| compound | space group | theory | remark | result |
|---|---|---|---|---|
| double perovskite Ba2TmRuO6 | - | HSE | 4f levels left out | calculated band gap 2.17 eV |
| Ba6EuCl2F12 | P-6 | r2SCAN shifted to the HSE06 gap | - | refractive index at long wavelengths 1.59; electronic permittivity 2.52; refractive index at 589 nm 1.60; birefringence at long wavelengths 0.004; birefringence at 589 nm 0.005; Abbe number 64 |